DFT results

a 2-atom Cu cluster on bare monoclinic WO3(001), unreacted with the surface by rev-vdW-DF2 (remark: the same calculation in r2SCAN+rVV10 missed its lab check; the two forms lie at unlike depths, so it's no preference of shape) → heaped or upright minus flat-lying energy difference 1.58 eV
a 4-atom Au cluster on hydroxylated monoclinic HfO2(-111), with 2.3 terminal OH and 2.3 bridging OH per nm², unreacted with the surface by HSE06+D3(BJ)//r2SCAN+rVV10 (remark: the same calculation in r2SCAN+rVV10 missed its lab check) → heaped or upright minus flat-lying energy difference 0.49 eV
Co_4 on bare La2O3(0001) (hexagonal phase), unreacted with the surface by DFT (PBEsol) (remark: the same calculation in r2SCAN+rVV10 missed its lab check) → heaped or upright minus flat-lying energy difference -0.25 eV
Zn_4 supported on single-layer h-BN, unreacted with the surface by RPA@PBEsol//r2SCAN+rVV10 (remark: not checked against measurements; its convergence wasn't tested) → heaped or upright minus flat-lying energy difference -0.35 eV
cluster of 6 Au atoms on a single layer of 1T-PtSe2, unreacted with the surface by HSE06+D3(BJ)//r2SCAN+rVV10 (remark: the same calculation in r2SCAN+rVV10 missed its lab check; the flat form isn't level) → heaped or upright minus flat-lying energy difference 0.02 eV
a 4-atom Bi cluster on bare GaAs(110), unreacted with the surface by r2SCAN+rVV10 (remark: this method missed its lab check) → heaped or upright minus flat-lying energy difference 0.76 eV
Cu_3/θ-TaN(0001) with 1 ML NH occupying the next N sites, unreacted with the surface by r2SCAN+rVV10 (remark: this method missed its lab check; rests on an intact structure that is metastable against reacting with the surface; the program warned about an electronic state; the slab's magnetism may be an artefact; an idealized termination) → heaped or upright minus flat-lying energy difference -1.10 eV
a 4-atom Re cluster on bare RuAl(110), unreacted with the surface by DFT (PBEsol) (remark: the same calculation in r2SCAN+rVV10 missed its lab check) → heaped or upright minus flat-lying energy difference 1.95 eV
a 5-atom Re cluster on Ag(111), unreacted with the surface by DFT (PBEsol) (remark: the same calculation in r2SCAN+rVV10 missed its lab check; rests on an intact structure that is metastable against reacting with the surface; the flat form isn't level) → heaped or upright minus flat-lying energy difference -1.09 eV
Sb_6 cluster on the clean InP(110) surface, unreacted with the surface by HSE06+D3(BJ)//r2SCAN+rVV10 (remark: the same calculation in r2SCAN+rVV10 missed its lab check) → heaped or upright minus flat-lying energy difference -0.57 eV
a 5-atom Pt cluster on monolayer MoSe2, unreacted with the surface by r2SCAN+rVV10 (remark: this method missed its lab check; the flat form may be barely stable, or a saddle) → heaped or upright minus flat-lying energy difference -1.28 eV
cluster of 3 Sb atoms on Ru(0001) precovered with 0.25 ML of O at hcp sites in a (2×2) pattern, unreacted with the surface by r2SCAN+rVV10 (remark: this method missed its lab check; the slab's magnetism may be an artefact) → heaped or upright minus flat-lying energy difference 2.61 eV
Nb_4 cluster on the clean TaC(100) surface, unreacted with the surface by r2SCAN+rVV10 (remark: this method missed its lab check; the program warned about an electronic state) → heaped or upright minus flat-lying energy difference 3.24 eV
Bi_6/TiO2(110) (rutile, clean surface), unreacted with the surface by HSE06+D3(BJ)//r2SCAN+rVV10 (remark: the same calculation in r2SCAN+rVV10 missed its lab check; the program warned about an electronic state; depends on the slab's thickness; the flat form isn't level) → heaped or upright minus flat-lying energy difference -0.77 eV